When BiMgCaH in P4/nmm is calculated with SevenNet-l3i5 (machine-learned potential), the Hill-averaged shear modulus GH is 8.89 GPa, the aggregate Young's modulus Y (VRH) is 24.42 GPa, the C11 is 59.66 GPa, the C12 is 24.51 GPa, the C13 is 24.64 GPa and the C33 is 34.86 GPa.